First-principles data

Calculations on IrCo5 (10-10) (P-62m) (film thickness 7.5 Å) with r2SCAN yield a surface formation energy of 2.30 J/m2. Calculations on Au9Sn (010) (C2/m) (film thickness 8.3 Å) with GAM (remark: doubtful: it includes the strain energy of another functional's geometry) yield a surface formation energy of 0.60 J/m2. Calculations on Hg2ZnO3 (100) (Cmc21) (film thickness 5.3 Å) with r²SCAN+D3(BJ) yield a surface formation energy of 0.72 J/m2. With HSE06, we obtain for the (0001) surface of MnIr2Al4 (R-3m) (13.4 Å film) (remark: doubtful: it includes the strain energy of another functional's geometry) a surface formation energy of 1.82 J/m2. With HISS, we obtain for La2OSe2 (110) (Cmc21) (film thickness 8.0 Å) (remark: doubtful: it includes the strain energy of another functional's geometry) a surface formation energy of 0.83 J/m2. Calculations on Hf4ZrCo5 (110) (P4/mmm) (film thickness 4.4 Å) with HSE06 (remark: doubtful: it includes the strain energy of another functional's geometry) yield a surface formation energy of 2.29 J/m2. With PBEsol, we obtain for the (110) surface of MgSO4 (I41/amd) (11.6 Å film) a surface formation energy of 0.44 J/m2. With r2SCAN, we obtain for Ag3AsS4 (100) (Pmn21) (film thickness 7.7 Å) a surface formation energy of 0.30 J/m2. Calculations on ZnSe (11-20) (R3m) (film thickness 4.0 Å) with HSE06 yield a surface formation energy of 0.27 J/m2. As measured, ZnSe (F-43m) has a surface energy of 0.6 J/m² ((110) face, fracture energy, fracture experiments). Calculations on Ru2IrSi3 (110) (P4/mmm) (film thickness 8.3 Å) with PBEsol yield a surface formation energy of 1.26 J/m2. With GAM, we obtain for Sr2ZnPAs (100) (Cmc21) (film thickness 8.4 Å) (remark: doubtful: it includes the strain energy of another functional's geometry) a surface formation energy of 0.69 J/m2. With r²SCAN+SOC, we obtain for In2AsSb (110) (Pmc21) (film thickness 7.7 Å) (remark: doubtful: it includes the strain energy of another functional's geometry) a surface formation energy of 0.42 J/m2. With r2SCAN, we obtain for LaYAgCu (110) (P4mm) (film thickness 5.0 Å) a surface formation energy of 0.95 J/m2. Calculations on SrAu3 (11-20) (R-3m) (film thickness 9.3 Å) with AM05 yield a surface formation energy of 1.02 J/m2. With LDA, we obtain for NbMoN2 (11-20) (P63/mmc) (film thickness 7.2 Å) (remark: doubtful: it includes the strain energy of another functional's geometry) a surface formation energy of 3.21 J/m2. Calculations on delta-LiAlO2 (110) (film thickness 5.5 Å) with PBEsol+D3(BJ) (remark: doubtful: it includes the strain energy of another functional's geometry) yield a surface formation energy of 2.82 J/m2.